Computed values

When a Sn-on-Sb substitution (Sn$_{\mathrm{Sb}}$) in half-Heusler MgPdSb (doped with 12.5% tin) is calculated with DFT-PBEsol, the DOS near E$_{F}$ (about ±0.4 eV) is 0.374 states/eV per atom. We ran PET-OMat-S (machine-learned potential) on a neutral Y self-interstitial (Y$_{\mathrm{i}}$) in monoclinic In2 N8 Sc3 Y3 (space group Pm) (32 atoms per supercell, pure elements as reference) and found that its formation energy E$_{f}$ is 7.87 eV. When a Ni-on-Zn substitution (Ni$_{\mathrm{Zn}}$) in ilmenite-type ZnTiO$_{3}$ (space group R$\bar{3}$) (doped with 12.5% nickel) is calculated with DFT-HSE06, the computed largest spacing between adjacent energy levels near the Fermi level is 4.600 eV, the computed energy gap between occupied and unoccupied states is 4.600 eV, the net magnetic moment of the simulation cell (spin only) is 2 μ_B and the maximum local spin moment is 1.748 μ_B. Measurements on undoped ZnTiO3 (R-3) find a band gap of 3.06 eV. We ran DFT-r2SCAN on the (100) surface of Fe3Ni4Ga (space group I4/mmm) (5.3 Å film) and found that its total magnetic moment per atom is 1.41 μB per atom. When rhombohedral C2 Ta3 (space group R$\bar{3}$m) is calculated with PET-OMat-S (machine-learned potential), the average volume per atom is 12.8 A^3/atom. When a (100)-oriented tetragonal Al2 Rh2 Sr1 surface (space group P4/nmm) (8.6 Å thick film) is calculated with DFT-r2SCAN, the specific surface energy is 1.35 J/m^2. We ran rev-vdW-DF2 on monoclinic Fe1 Ta1 Te3 (space group P2$_{1}$/m) and found that its total magnetic moment per atom is 0.36 μB per atom. We ran r2SCAN+rVV10 on the (100) surface of MnPdNiGa (space group I-4m2) (9.5 Å film) and found that its work function is 4.44 eV. We ran DFT-HSE06 on orthorhombic Al1 Co3 Nb1 Ni3 (space group Amm2) and found that its DOS near E$_{F}$ (about ±0.4 eV) is 0.375 states/eV per atom, its near-E$_{F}$ spin polarization is -23.38 % and its maximum local spin moment is 1.918 μ_B. When Ga3Al3N5Sb (space group P3m1) is calculated with MS-PBEl (remark: doubtful: it includes the strain energy of another functional's geometry), the ΔE$_{f}$ is -0.74 eV/atom. When a (110)-oriented tetragonal Pd3 Sc2 Y1 surface (space group P4/mmm) (4.7 Å thick film) is calculated with DFT-PBEsol, the work function is 3.25 eV. When a Rh-on-Co substitution (Rh$_{\mathrm{Co}}$) in tetragonal Co1 Ge1 Mg1 (space group P4/nmm) (substitution level 1/8) is calculated with LAK (remark: doubtful: it includes the strain energy of another functional's geometry), the substitution energy is -1.20 eV.